Calculated properties

At the PBEsol level, BaSe2Sr5Te4 [C2/m, no. 12] shows a vL (polycrystal) of 3.706 km/s, a vt (polycrystal) of 2.148 km/s and a Debye temperature derived from elastic moduli of 217.4 K.
At the PET-OMAD-S (machine-learned potential) level, NaCaCdAs [F-43m] shows a vL (polycrystal) of 3.732 km/s, a vt (polycrystal) of 2.072 km/s and a Debye temperature derived from elastic moduli of 239.5 K.
According to PBEsol, Au4InSc [Cmmm, no. 65] has a vL (polycrystal) of 3.599 km/s, a vt (polycrystal) of 1.642 km/s and a Debye temperature derived from elastic moduli of 210.2 K.
According to PBEsol, HfIr9Ti2 [P-3m1, no. 164] has a vL (polycrystal) of 5.367 km/s, a vt (polycrystal) of 3.005 km/s and a Debye temperature derived from elastic moduli of 409.1 K.
At the HSE06 level, CdMgSeTe2Zn [C2, no. 5] shows a vL (polycrystal) of 3.709 km/s, a vt (polycrystal) of 1.877 km/s and a Debye temperature derived from elastic moduli of 200.9 K.
According to PBEsol, LaZn2Ge2 [C2/m] has a vL (polycrystal) of 4.074 km/s, a vt (polycrystal) of 1.964 km/s and a Debye temperature derived from elastic moduli of 245.1 K.
According to PBEsol, Nb2Os3Rh6Ta [C2/m, no. 12] has a vL (polycrystal) of 6.009 km/s, a vt (polycrystal) of 3.403 km/s and a Debye temperature derived from elastic moduli of 463.4 K.
According to PBEsol, GaGeLaZn2 [Imm2, no. 44] has a vL (polycrystal) of 4.348 km/s, a vt (polycrystal) of 2.393 km/s and a Debye temperature derived from elastic moduli of 297.3 K.
According to PET-MAD-S 1.6+D3(BJ) (machine-learned potential), AuBa2LaO6 [Fm-3m, no. 225] has a vL (polycrystal) of 4.963 km/s, a vt (polycrystal) of 2.542 km/s and a Debye temperature derived from elastic moduli of 337.5 K.
At the SevenNet-0 (machine-learned potential) level, ScNi4Ga [F-43m] shows a vL (polycrystal) of 5.445 km/s, a vt (polycrystal) of 2.441 km/s and a Debye temperature derived from elastic moduli of 349.2 K.
According to PBEsol, Ag3P2Pt3Y2 [Fmm2, no. 42] has a vL (polycrystal) of 4.271 km/s, a vt (polycrystal) of 2.163 km/s and a Debye temperature derived from elastic moduli of 275.8 K.
At the PBEsol level, Ca2PdPtN2 [Pmmm] shows a vL (polycrystal) of 5.079 km/s, a vt (polycrystal) of 2.703 km/s and a Debye temperature derived from elastic moduli of 354.2 K.
According to PBEsol, pyrite-type PdN2 [Pa-3] has a vL (polycrystal) of 4.844 km/s, a vt (polycrystal) of 3.295 km/s and a Debye temperature derived from elastic moduli of 502.9 K.
At the PET-OMAD-S (machine-learned potential) level, HfIrLiSn [F-43m, no. 216] shows a vL (polycrystal) of 4.281 km/s, a vt (polycrystal) of 2.263 km/s and a Debye temperature derived from elastic moduli of 296.6 K.
According to PBEsol, GdGa3O6 [R3] has a vL (polycrystal) of 6.089 km/s, a vt (polycrystal) of 3.085 km/s and a Debye temperature derived from elastic moduli of 466.8 K.
At the PET-OMAD-S (machine-learned potential) level, Al2LiPt [Fm-3m, no. 225] shows a vL (polycrystal) of 4.928 km/s, a vt (polycrystal) of 2.545 km/s and a Debye temperature derived from elastic moduli of 354.1 K.
According to PBEsol, LuO6PdYZn [R3, no. 146] has a vL (polycrystal) of 4.821 km/s, a vt (polycrystal) of 2.399 km/s and a Debye temperature derived from elastic moduli of 354.4 K.
At the r2SCAN level, SnSi5C6 [C222] shows a vL (polycrystal) of 10.38 km/s, a vt (polycrystal) of 6.528 km/s and a Debye temperature derived from elastic moduli of 957.9 K.
At the PBEsol level, AgAuCuSbSe4 [I-4, no. 82] shows a vL (polycrystal) of 3.439 km/s, a vt (polycrystal) of 1.347 km/s and a Debye temperature derived from elastic moduli of 155.5 K.
At the PBEsol level, MoP3TaV [Cm, no. 8] shows a vL (polycrystal) of 6.887 km/s, a vt (polycrystal) of 4.024 km/s and a Debye temperature derived from elastic moduli of 548.1 K.
At the PBEsol level, ordered HfSi0.25Ge0.75 [Pm, no. 6] shows a vL (polycrystal) of 4.741 km/s, a vt (polycrystal) of 2.698 km/s and a Debye temperature derived from elastic moduli of 343.8 K.
At the PET-MAD-S 1.6 (machine-learned potential) level, AlAsO4 (aluminium arsenate) [F-43m, no. 216] shows a vL (polycrystal) of 8.315 km/s, a vt (polycrystal) of 3.839 km/s and a Debye temperature derived from elastic moduli of 475.8 K.
According to MACE-MPA-0 (machine-learned potential), ordered Ti0.5Hf0.5Cr2 [F-43m, no. 216] has a vL (polycrystal) of 5.281 km/s, a vt (polycrystal) of 2.328 km/s and a Debye temperature derived from elastic moduli of 322.2 K.
According to PBEsol, ordered Sr2.5Ca0.5Ag2Zn [C2/m, no. 12] has a vL (polycrystal) of 3.219 km/s, a vt (polycrystal) of 1.753 km/s and a Debye temperature derived from elastic moduli of 192.9 K.
According to r2SCAN, Al5Co4Si3 [P-43m, no. 215] has a vL (polycrystal) of 7.083 km/s, a vt (polycrystal) of 3.591 km/s and a Debye temperature derived from elastic moduli of 499.8 K.
According to PBEsol, ordered Cu2Si0.5Ge0.5Te3 [Cm, no. 8] has a vL (polycrystal) of 3.916 km/s, a vt (polycrystal) of 2.007 km/s and a Debye temperature derived from elastic moduli of 226.6 K.
At the PBEsol level, ScRhNi2 [P4/mmm] shows a vL (polycrystal) of 5.812 km/s, a vt (polycrystal) of 3.077 km/s and a Debye temperature derived from elastic moduli of 435.2 K.
At the PET-OMat-S (machine-learned potential) level, Mg2ScZn [F-43m, no. 216] shows a vL (polycrystal) of 5.351 km/s, a vt (polycrystal) of 3.187 km/s and a Debye temperature derived from elastic moduli of 387.6 K.
According to rVV10, CuAgB2O4 [C2] has a vL (polycrystal) of 4.728 km/s, a vt (polycrystal) of 2.298 km/s and a Debye temperature derived from elastic moduli of 337.2 K.
At the MACE-MPA-0+D3(BJ) (machine-learned potential) level, Ba2MgO6Se [Fm-3m, no. 225] shows a vL (polycrystal) of 6.201 km/s, a vt (polycrystal) of 3.552 km/s and a Debye temperature derived from elastic moduli of 501.7 K.
According to PET-OMAD-S (machine-learned potential), A15 Zr3Sn [Pm-3n] has a vL (polycrystal) of 4.275 km/s, a vt (polycrystal) of 2.072 km/s and a Debye temperature derived from elastic moduli of 249.4 K.
According to PBEsol, Pt (platinum) [P63/mmc, no. 194] has a vL (polycrystal) of 4.174 km/s, a vt (polycrystal) of 1.740 km/s and a Debye temperature derived from elastic moduli of 237.3 K. As measured, Pt (Fm-3m) has a transverse speed of sound of 1.76 km/s. As measured, Pt (phase not stated) has a longitudinal speed of sound of 3960 m/s (from measured elastic properties) and a Debye temperature of 225 K (100 to 300 K, calorimetric, chosen to fit specific heat at 100-300 K).